Calculated properties

| crystal | space group | case | method | remark | result |
|---|---|---|---|---|---|
| HgGa4P4S | R3m | - | DD-RSH-CAM | - | calculated smallest direct gap 2.151 eV |
| Ti2RuNiAl2 | P-6m2, no. 187 | - | LAK | - | density of states within about 0.2 eV of the Fermi energy 0.669 states/eV per atom |
| ScInN2 | P2/m, no. 10 | - | SCAN | - | calculated electronic band gap 1.96 eV |
| Ba2InO3Cl | P4/nmm, no. 129 | - | HSE | - | calculated electronic band gap 3.40 eV |
| AuPd2Sn2Sb | R-3m, no. 166 | on the lattice of AuIn2Sn2Sb | LDA | doubtful | density of states within about 0.2 eV of the Fermi energy 0.546 states/eV per atom |
| Al2O3 | R3m, no. 160 | on the lattice of Ga2O3 | r²SCAN | - | avg. NN distance r_NN 1.937 Å; d_avg (Al site to first-shell neighbours) 1.982 Å |
| Na3TiF7 | R3m, no. 160 | - | r²SCAN | - | compression modulus 44 GPa |
| NbSe2Cl2 | C2/m, no. 12 | - | LDA | doubtful: it includes the strain energy of another functional's geometry | E_f -1.06 eV atom⁻¹ |
| SrAuCuGe2 | I-4m2, no. 119 | +1.5% biaxial strain in the (001) plane | r²SCAN | without LO-TO splitting | maximum zone-center phonon frequency (no LO-TO splitting) 206 1/cm |
| TaIr5 | C2/m, no. 12 | on the lattice of TaPt5 | GGA-PBEsol | - | density of states within about 0.2 eV of the Fermi energy 0.932 states/eV per atom |
| CdHgSTe | Cm | +3.6% shear strain between [010] and [001] | HSE | - | calculated smallest direct gap 0.633 eV; energy relative to the unstrained structure 2.203 meV atom⁻¹; shear stress τ 0.650 GPa |
| CaIrPtO6 | P312 | - | r²SCAN+rVV10 | - | highest spin moment of any atom 1.161 Bohr magnetons |
| BaPdSn | P63/mmc, no. 194 | - | r²SCAN | without LO-TO splitting | maximum zone-center phonon frequency (no LO-TO splitting) 175 1/cm |
| La2ZnSi | Pmc21, no. 26 | - | GGA-PBEsol | - | density of states within about 0.2 eV of the Fermi energy 1.079 states/eV per atom; G_Hill 24.13 GPa; Hill-averaged Young's modulus 63.51 GPa; ν_VRH 0.316; longitudinal acoustic velocity (polycrystalline average) 3.842 km/s; isotropic aggregate V_S 1.992 km/s |
| LiCuGa2Se2S2 | C2, no. 5 | - | PET-OMat-S (machine-learned potential) | - | volume per atom 21.2 Å³/atom |
| CuPd2In | Fm-3m, no. 225 | - | optB88-vdW | - | lowest optical phonon frequency at Γ (imaginary shown as negative) 126.7 1/cm |